Computed values

PBEsol+D3(BJ) gives ordered AlSe$_{0.75}$S$_{0.25}$ [P3m1] ((0001) in-plane biaxial strain of -0.8%) a volume per atom of 22.7 A^3/atom.